Computed values

barium thorium silver selenide (Ba$_2$ThAg$_2$Se$_5$) (space group C2/m, No. 12), (100) slab, film thickness 6.3 Å; hybrid DFT (HSE06); conduction band minimum below the vacuum level 3.05 eV
Ruddlesden–Popper Sr$_3$Ti$_2$O$_7$, Bi dopant on a Sr site (BiSr) (12-fold site), 1 in every 6 substituted; DFT (r2SCAN); unit cell dimension a 3.935 Å; unit cell dimension c 20.44 Å; average nearest-neighbor distance at the 12-coordinate dopant site 2.793 Å; atomic volume change ΔΩ/Ω$_0$ 1.648 %
Ba-Au-Ga-Al compound BaAu$_2$GaAl (space group P4/nmm, No. 129), (100) slab, film thickness 9.2 Å; DFT (r2SCAN); surface energy γ 0.78 J/m2
rubidium potassium gold phosphide (RbKAuP) (space group Ama2, No. 40), As dopant on a P site (AsP), 1 in every 8 substituted; hybrid DFT (HSE06) (remark: doubtful: it includes the strain energy of another functional's geometry); energy of substitution -0.20 eV
W-Pt compound WPt$_8$ (space group I4/mmm, No. 139), (001) slab, film thickness 7.8 Å; DFT (r2SCAN); surface energy γ 2.32 J/m2
Sc-Ir-Ni compound Sc$_3$Ir$_2$Ni (space group P$\bar{3}$m1, No. 164), Ru dopant on an Ir site (RuIr) (site 2 of 3), 1 in every 12 substituted; r²SCAN+rVV10; energy of substitution 0.70 eV
Sc-Ir-Cu-Al compound Sc$_4$IrCu$_2$Al (space group R$\bar{3}$m, No. 166), (10$\bar{1}$0) slab, film thickness 5.3 Å; PET-MAD-S 1.6 (machine-learned potential); surface energy γ 1.65 J/m2
strontium iridium copper oxide (Sr$_2$IrCuO$_6$) (space group I4/m, No. 87), (100) slab, film thickness 10.6 Å; DFT (r2SCAN) (remark: not the ground state; doubtful); net spin moment 0.20 μB/atom
iron germanide (Fe$_4$Ge) (space group I4/m, No. 87); DFT (PBEsol); v$_t$ (polycrystal) 3.033 km s⁻¹; θ$_D$ from elastic constants 450.7 K
SrV2O5 (space group Pmmn); DFT (PBEsol) (remark: doubtful: it relaxed to a cell whose proportions differ from the given one's by over 8%); largest atomic spin magnetic moment 0.680 Bohr magnetons
W-Fe-Zn compound WFe$_4$Zn (space group F$\bar{4}$3m, No. 216), neutral antisite Fe on the Zn sublattice (FeZn), 24-atom simulation cell, with respect to the elemental phases; AM05 (remark: doubtful: it includes the strain energy of another functional's geometry); formation energy 0.32 eV
Cu-Sn compound Cu$_2$Sn$_3$ (space group P6$_3$/mmc, No. 194); MACE-MPA-0 (machine-learned potential); mean atomic volume 21.5 A^3/atom
vanadium sulfide (V$_3$S$_5$) (space group P$\bar{1}$, No. 2), Hf dopant on a vanadium site ($\mathrm{Hf_{V}}$) (site 2 of 4), 1 in every 12 substituted; PET-OMat-S (machine-learned potential); energy of substitution -1.57 eV
Sn$_2$SiSe$_3$S (space group Cm, No. 8); PET-OMat-S (machine-learned potential); mean atomic volume 31.3 A^3/atom
ordered Sn$_{0.125}$Ge$_{0.125}$Si$_{0.75}$ (space group Pmm2, No. 25), P dopant on a Ge site (PGe), 1 in every 4 substituted; hybrid DFT (HSE06) (remark: doubtful); energy of substitution 0.47 eV
barium nickel antimonide (BaNiSb) (space group P2$_1$3, No. 198), (110) slab, film thickness 9.7 Å; MS0; work function 2.35 eV